Calculated properties

- AuCr$_2$HS$_4$ (space group P$\bar{6}$m2, #187): r2SCAN + SOC Cr orbital moment for magnetization along the c axis -0.008 μ_B, μ$_{orb}$ of Cr (spins ∥ a) -0.018 μ_B
- CsEu$_2$F$_7$ (space group C2/m, #12): r2SCAN mean atomic volume 18.6 Å^3/atom
- BiAsSe3 (space group P21/m): r2SCAN + SOC (remark: The undoped crystal's own electrons and holes change the coefficient by 10 μV/K or more up to 10¹⁸ per cm³ at 300 K, up to 10¹⁹ at 600 K and up to 10²⁰ at 900 K, and the second set's often at heavier doping and lower temperature too. Those values hang on the gap, and on giving electrons and holes the same relaxation time. r2SCAN usually makes a gap too narrow. HSE06 gives these bands a gap of 0.30 eV) Seebeck coefficient α at 900 K without doping 30 μV/K
- Y$_5$AuSn$_3$ (space group P6$_3$/mcm, #193): r2SCAN V$_{zz}$(Au) -16.1 ×10²¹ V/m², (V$_{xx}$ − V$_{yy}$)/V$_{zz}$ at the Au site 0.00, abs(C$_Q$) for Au 213 MHz, highest NQR transition frequency for Au 107 MHz
- cubic Cu$_3$N, $\mathrm{Mg_{Cu}}$, in equilibrium with the phases into which the crystal would decompose: r2SCAN with HSE06 band edges (remark: further charges may be stable) formation energy in the +1 charge state with the Fermi level at the valence band maximum -0.02 eV
- ZnSnSbAs (space group Cc, #9), $\mathrm{O_{Sb}}$: HSE06 (1+/1-) level relative to the valence band maximum 0.25 eV, (1+/1-) level's depth below the conduction band minimum 0.26 eV
- Cs$_2$PaSnTe$_4$ (space group P2/m, #10): r2SCAN+rVV10 E$_{hull}$ 15 meV atom⁻¹
- Y4Ga3Sn (space group Imm2): r2SCAN V$_{zz}$(Sn) -10.5 ×10²¹ V/m², (V$_{xx}$ − V$_{yy}$)/V$_{zz}$ at the Sn site 0.22
- M-type LuTaO$_4$, substitutional vanadium on the tantalum site, in the growth that favours it most: r2SCAN with HSE06 band edges (remark: further charges may be stable) formation energy in the 0 charge state with the Fermi level at the valence band maximum 0.44 eV
- Tl$_3$CuNb$_2$Se$_{12}$ (space group P2$_1$/c, #14), on the r2SCAN+rVV10 structure: G0W0 from r2SCAN theoretical minimum direct band gap 1.73 eV
- LaCoIr (space group C2/m, #12): r2SCAN fastest spin-wave speed 75 km s⁻¹, slowest spin-wave velocity v$_{sw}$ 61 km s⁻¹
- LaYMn2Si2 (space group P4mm): r2SCAN + SOC Mn orbital moment for magnetization along the c axis 0.002 μ_B, μ$_{orb}$ of Mn (spins ∥ a) 0.007 μ_B
- Co2ZnAl (space group P4/mmm): r2SCAN + SOC magneto-crystalline anisotropy energy density K$_{MCA}$ 0.40 MJ/m³, MAE 0.057 meV per magnetic atom
- CoPd2Pt6 (space group P-6m2): r2SCAN + SOC Co orbital moment for magnetization along the c axis 0.087 μ_B, Pd orbital moment for magnetization along the c axis 0.032 μ_B, μ$_{orb}$ of Co (spins ∥ a) 0.017 μ_B, μ$_{orb}$ of Pd (spins ∥ a) 0.015 μ_B
- LaAu$_3$Al$_7$ (space group R$\bar{3}$c, #167): r2SCAN abs(C$_Q$) for Au 92.5 MHz, highest NQR transition frequency for Au 49.4 MHz
- I-4 BAsO4(100) on I-42d CdSiAs2(110): r2SCAN+rVV10 interface separation energy 0.85 J m⁻², interface dipole (ID) 1.90 eV
- CoAuAl$_2$ (space group P4/mmm, #123): r2SCAN + SOC magneto-crystalline anisotropy energy density K$_{MCA}$ -0.089 MJ/m³
- Sr$_8$AuGa$_2$ (space group Cm, #8), 197Au Mössbauer spectrum: r2SCAN quadrupole splitting ΔE$_Q$ of Au 2.23 mm/s, V$_{zz}$(Au) 18.2 ×10²¹ V/m², (V$_{xx}$ − V$_{yy}$)/V$_{zz}$ at the Au site 1
- CsHgF$_4$ (space group C2/c, #15): r2SCAN abs(C$_Q$) for Hg 145 MHz, highest NQR transition frequency for Hg 79.1 MHz
- RhIr$_2$Ga$_4$ (space group I4/mmm, #139): r2SCAN V$_{zz}$(Ir) 4.17 ×10²¹ V/m², (V$_{xx}$ − V$_{yy}$)/V$_{zz}$ at the Ir site 0.02, abs(C$_Q$) for Ir 82.3 MHz, highest NQR transition frequency for Ir 41.2 MHz
- a-Co-Fe-Nb-B (23 at.% Fe, 15 at.% Nb and 11 at.% B, balance Co): r2SCAN (remark: a learned potential made the glass; the density missed its lab check) mean coordination by solid-angle shells 12.173, mean bond length by solid-angle shells 2.534 Å
- Fe$_6$AlGe (space group P4/mmm, #123): r2SCAN + SOC magneto-crystalline anisotropy energy density K$_{MCA}$ 2.32 MJ/m³, MAE 0.23 meV per magnetic atom, magnetocrystalline anisotropy field μ₀H_A 3.2 T, dimensionless magnetic hardness (κ) 0.94, theoretical maximum energy product 652 kJ/m³
- Y$_3$Pt$_2$Si$_3$ (space group Cmcm, #63): r2SCAN V$_{zz}$(Pt) 23.8 ×10²¹ V/m², (V$_{xx}$ − V$_{yy}$)/V$_{zz}$ at the Pt site 0.25
- Rb$_4$CuAuP$_2$ (space group C2/m, #12), 197Au Mössbauer spectrum: r2SCAN+rVV10 quadrupole splitting ΔE$_Q$ of Au -6.34 mm/s, V$_{zz}$(Au) -59.7 ×10²¹ V/m², (V$_{xx}$ − V$_{yy}$)/V$_{zz}$ at the Au site 0.04